Computed values

HSE06-D3//r²SCAN+rVV10 predicts that atomic H adsorbed on GaN(0001), with three F for every four top Ga atoms (coverage 0.95 per nm²) (remark: not checked against measurements; distant slab atoms move, so it may depend on the cell's size; the slab has an unscreened polarization field; a bond of the surface opens) has an E_ads (negative for stable adsorption) of -1.47 eV and an adsorption energy relative to ½ H₂ of 0.79 eV.